{"compound": "ZnMnIn2F6", "space_group": "Fm-3m", "method": "N12", "net moment [μB per atom]": 0.5}
{"compound": "ZrCaK2Se4", "space_group": "P2/m", "method": "GGA-PBEsol", "volume [Å³ per atom]": 27}
{"compound": "RhW", "space_group": "Pmma", "method": "PET-OMAD-S (machine-learned potential)", "energy of formation [eV per atom]": -0.2}
{"compound": "face-centered cubic gold", "system": "+1.2% axial strain in the [110] direction", "method": "r2SCAN+D3(BJ)", "remark": "doubtful: the k-mesh, or the interpolation on it, may be too coarse", "energy relative to the unstrained cell [meV/atom]": -0.816, "uniaxial stress, positive in tension [GPa]": -0.663}
{"compound": "Pb2PdO3", "space_group": "Immm", "method": "vdW-DF-cx", "density of states within about 0.2 eV of the Fermi level [states/eV per atom]": 0.145}
{"compound": "Ru5Co2Ni", "space_group": "R-3m", "method": "GGA-PBEsol", "net moment [μB per atom]": 0.3}
{"compound": "FeSrBaSbO6", "space_group": "F-43m", "method": "HSE", "computed band gap [eV]": 2.9}
{"compound": "B4NP2As", "space_group": "P3m1", "system": "at 7.5 GPa", "method": "r2SCAN0", "remark": "doubtful", "computed band gap [eV]": 1.4}
{"compound": "BiInS2", "space_group": "P2/c", "method": "BEEF-vdW", "remark": "doubtful: it includes the strain energy of another functional's geometry", "energy of formation [eV per atom]": -0.4}
{"compound": "ZnHgBe2SeTe3", "space_group": "Pmm2", "method": "LDA", "computed smallest direct gap [eV]": 1.244}
{"compound": "AlGaY2N4", "space_group": "C2/m", "method": "HSE", "computed smallest direct gap [eV]": 2.777}
{"compound": "Mg5FeNi2O8", "space_group": "P4/mmm", "method": "HSE", "remark": "not the ground state; doubtful", "computed band gap [eV]": 1.4}
{"compound": "Sn3Sr4O10", "space_group": "I4/mmm", "method": "r²SCAN", "lattice constant a [Å]": 4.069, "lattice constant c [Å]": 28.84, "density [g/cm³]": 6.027, "mean distance to the nearest neighbour [Å]": 2.178, "shortest distance from O to its first shell of neighbours [Å]": 2.035, "longest distance from O to its first shell of neighbours [Å]": 2.049}
{"compound": "Al5PtTi4", "space_group": "P4/mmm", "method": "PET-OMat-S (machine-learned potential)", "lowest optical phonon at the zone centre (negative if imaginary) [cm⁻¹]": 61.38}
{"compound": "Zn2SeTe", "space_group": "Cm", "method": "revTPSS", "computed band gap [eV]": 0.7, "experimental value": "ZnSe0.5Te0.5 (alloy, F-43m): band gap 2.12 eV"}
{"compound": "Zr2Ti2Fe2As3", "space_group": "Ima2", "method": "r²SCAN", "energy of formation [eV per atom]": -0.7}
{"compound": "ordered Ba0.25Ca0.75O3", "space_group": "C2", "method": "vdW-DF3-opt2", "hole mass (harmonic mean over directions) [m_e]": 2.538}
{"compound": "Mn2FeS4", "space_group": "C2/m", "method": "HSE", "remark": "doubtful: the cell isn't fully relaxed", "density of states within about 0.2 eV of the Fermi level [states/eV per atom]": 0.296, "spin polarisation near the Fermi level [%]": 100, "largest spin moment on one atom [μB]": 4.296}
{"compound": "ScYSe", "space_group": "P4/nmm", "method": "PET-MAD-S 1.6 (machine-learned potential)", "volume [Å³ per atom]": 22}
{"compound": "Al2GaBN4", "space_group": "P2/m", "method": "MS0", "mean electron mass [electron masses]": 0.43}
{"compound": "Ir6CoRu", "space_group": "P4/mmm", "method": "vdW-DF3-opt2", "density of states within about 0.2 eV of the Fermi level [states/eV per atom]": 1.136}
{"compound": "TaSnTiS6", "space_group": "P3m1", "method": "SCAN+rVV10", "remark": "doubtful: it includes the strain energy of another functional's geometry", "energy of formation [eV per atom]": -1.1}
{"compound": "monoclinic aluminum niobate", "system": "+1.5% axial strain in the [010] direction", "method": "HSE", "longest distance from Nb to its first shell of neighbours [Å]": 2.297, "mean transverse strain [%]": -0.379}
{"compound": "Ga6Al2Hf", "space_group": "P6/mmm", "method": "PBEsol+SOC", "remark": "doubtful: the k-mesh, or the interpolation on it, may be too coarse", "density of states within about 0.2 eV of the Fermi level [states/eV per atom]": 0.427}
{"compound": "Al6Ni4RuIr", "space_group": "I4mm", "method": "LDA", "density of states within about 0.4 eV of the Fermi level [states/eV per atom]": 0.409}
{"compound": "zinc telluride", "space_group": "R3m", "method": "r²SCAN", "elastic Debye temperature [K]": 229.0, "experimental value": "ZnTe (zinc blende, F-43m): Debye temperature 215 K (effective value from Lamb-Mössbauer factor, 67Zn Mössbauer recoil-free fraction)"}
{"compound": "Li3NbO8", "space_group": "I-42m", "method": "GGA-PBEsol", "static permittivity": 12}
{"compound": "Ga2IrLa", "space_group": "Cmcm", "method": "HISS", "computed band gap [eV]": 0.0}
{"compound": "MnMgSe2", "space_group": "P-4m2", "system": "under 1.5 GPa", "method": "HSE", "computed band gap [eV]": 2.6}
{"compound": "C6F4I2", "space_group": "P21/c", "system": "under 0.5 GPa", "method": "HSE06+D3", "computed smallest direct gap [eV]": 4.028}
{"compound": "RhBaSi", "space_group": "P213", "method": "r²SCAN", "volume [Å³ per atom]": 24}
{"compound": "Co3Fe4", "space_group": "I4/mmm", "system": "under 12 GPa", "method": "GGA-PBEsol", "lattice constant a [Å]": 2.751, "lattice constant c [Å]": 19.32, "density [g/cm³]": 9.086, "mean distance to the nearest neighbour [Å]": 2.384, "shortest distance from Co to its first shell of neighbours [Å]": 2.381, "longest distance from Co to its first shell of neighbours [Å]": 2.388}